Calculated properties

CoPd3 (Pm-3m) by r²SCAN => volume 14 Å³ per atom
SrPtSn (Pnma), (210) surface by r²SCAN+rVV10 => work function 3.3 eV
La2Be2GeO7 (P-421m) by r²SCAN => bulk modulus 152 GPa
AgCuHgSiS4 (I-4) by HSE06 => theoretical band gap 1.5 eV
Ca3Ni6RuB2 (Cm) by r²SCAN => net moment 0.0 μB per atom
chalcopyrite magnesium silicon arsenide, temperature: 300, mass of: As, mass: 31.0 by Boltzmann equation in r²SCAN, with As's mass set to 31 => mean lattice thermal conductivity at 300 K by the Boltzmann equation in r2SCAN, with one element's mass changed 22.12 W/(m K), lattice thermal conductivity in its best direction at 300 K by the Boltzmann equation in r2SCAN, with one element's mass changed 22.17 W/(m K), lattice thermal conductivity in its worst direction at 300 K by the Boltzmann equation in r2SCAN, with one element's mass changed 22.09 W/(m K), ratio of the best direction's lattice thermal conductivity to the worst's at 300 K by the Boltzmann equation in r2SCAN, with one element's mass changed 1.00, mean lattice thermal conductivity with one isotope of each element at 300 K by the Boltzmann equation in r2SCAN, with one element's mass changed 22.57 W/(m K), mean width of the phonons, as a share of their frequency, at 300 K by the Boltzmann equation in r2SCAN, with one element's mass changed 0.65 %
Mn3Ni7Ge2 (I4/mmm) by r²SCAN => bulk modulus 174 GPa
LiAu3Cd (C2/c) by r²SCAN => energy of formation -0.3 eV per atom
silver antimony selenide (AgSbSe2) (R-3m) by r²SCAN+rVV10 => density 6.87 g/cm³, energy above competing phases 11 meV/atom, cohesive energy 3.06 eV/atom, states at Fermi level 0.01 per eV per atom [lab value: density = 6.6 g/cm³ (rhombohedral)]
B3 beryllium selenide by r²SCAN+rVV10 => net moment 0.0 μB per atom
orthorhombic LuAP, temperature: 300, mass of: O, mass: 4.0 by Boltzmann equation in r²SCAN, with O's mass set to 4 => share of the lattice thermal conductivity that is tunnelling between modes at 300 K by the Boltzmann equation in r2SCAN, with one element's mass changed 1.47 %, share of the heat-carrying phonons' scattering that is by four-phonon collisions at 300 K by the Boltzmann equation in r2SCAN, with one element's mass changed 8.5 %, free path beyond which half of the heat is carried at 300 K by the Boltzmann equation in r2SCAN, with one element's mass changed 122.3 nm, lattice thermal conductivity along a at 300 K by the Boltzmann equation in r2SCAN, with one element's mass changed 20.58 W/(m K), lattice thermal conductivity along b at 300 K by the Boltzmann equation in r2SCAN, with one element's mass changed 21.87 W/(m K), lattice thermal conductivity along c at 300 K by the Boltzmann equation in r2SCAN, with one element's mass changed 23.23 W/(m K)
Dy3TlS (Pnma) by r²SCAN+rVV10 => density 9.41 g/cm³, energy above competing phases 5 meV/atom, states at Fermi level 0.49 per eV per atom
Cd4TeSeS2 (I-42m) by G0W0 with spin-orbit coupling => theoretical band gap 1.7 eV
Ba2MnZn2As2O2 (I4/mmm), (102) surface by r²SCAN => surface energy 0.8 J/m²
Hf2Zn (I4/mmm), (100) surface by r²SCAN => work function 3.7 eV
Zn2TeS (I-42d), (102) surface by r²SCAN+rVV10 => surface energy 0.5 J/m²
Zr3Ti2Si3 (P63/mcm) by r²SCAN => volume 18 Å³ per atom
Mg7NiO8 (P4/mmm) by r²SCAN+U => theoretical band gap 4.1 eV
CaAg10Zn2 (Fmmm) by anisotropic Eliashberg theory in r²SCAN => superconducting temperature by anisotropic Eliashberg theory in r2SCAN, with any correction for spin-orbit coupling 0.0 K
BaCu2O4 (I41/a) by r²SCAN+U => net moment 0.0 μB per atom
titanium aluminum carbide 312 (Ti3AlC2) (P63/mmc) by isotropic Eliashberg theory in r²SCAN => superconducting temperature by isotropic Eliashberg theory 0.0 K
DyFe2B2 (Fddd), double counting: fixed, bands: r2scan, kelvin: 600, wavelength: 5000 by r²SCAN+DMFT at 600 K with a fixed double counting, paramagnetic, from the conductivity under 0.5 eV => plasma energy of the conductivity under 0.5 eV by DMFT 3.42 eV
neodymium oxycarbonate (Nd2O2(CO3)) (Cmcm) by HSE06 => lattice thermal conductivity along a at 300 K by the Boltzmann equation in HSE06 3.63 W/(m K), lattice thermal conductivity along b at 300 K by the Boltzmann equation in HSE06 3.13 W/(m K), lattice thermal conductivity along c at 300 K by the Boltzmann equation in HSE06 3.10 W/(m K), free path beyond which half of the heat is carried at 300 K by the Boltzmann equation in HSE06 22.1 nm, mean lattice thermal conductivity with one isotope of each element at 300 K by the Boltzmann equation in HSE06 3.31 W/(m K), share of the heat-carrying phonons' scattering that is by four-phonon collisions at 300 K by the Boltzmann equation in HSE06 18.2 %
AgAlTe2 (I-42d) by r²SCANh => electronic permittivity 7.10, lowest optical vibration at Γ 33 cm⁻¹, highest vibration at Γ, with the longitudinal shift 334 cm⁻¹
Ca4PdO6 (R-3c) by r²SCAN => theoretical band gap 2.2 eV
Zr4NbTe4 (I4/m) by Meep, on r²SCAN => wire-grid extinction ratio at 365 nm 20.6 dB, wire-grid transmittance at 365 nm 66 %
diniobium carbide (Nb2C) (Pbcn), (010) surface by r²SCAN => work function 3.3 eV
SrInAs (Pnma) by r²SCAN+rVV10 => bulk modulus 43 GPa
Sn4SbTe7 (P-3m1) by r²SCAN+rVV10 => shear modulus 10 GPa, Young's modulus 27 GPa
MnCu4Sn (F-43m) by r²SCAN => bulk modulus 126 GPa
CaNb2O(P4O13)(P2O7) (C2/m), (110) surface by r²SCAN => surface energy 0.8 J/m²
chalcopyrite silver aluminium sulfide, (211) surface by r²SCAN+rVV10 => surface energy 0.8 J/m²